formula & system & functional & result \\
\hline
aqueous [Pb(C3H4N2)(OH)(H2O)2]⁺ & distorted seesaw, singlet, ligand bound by 1 ring N, protonated at ring N; ligand, in any protonation state: pyrazole & B3LYP-D4/C-PCM with no outer waters & d(Pb–N_ring) 2.475 Å; Pb–O$_{OH}$ distance 2.252 Å; shortest lead–water bond length 2.634 Å; longest Pb–water bond distance 2.652 Å \\
aqueous [Pb(C2H2N3)(H2O)3]⁺ & distorted seesaw, singlet, ligand bound by 1 ring N; ligand, in any protonation state: 1,2,4-triazole & B3LYP-D4/C-PCM with no outer waters & d(Pb–N_ring) 2.399 Å; shortest lead–water bond length 2.477 Å; longest Pb–water bond distance 2.610 Å \\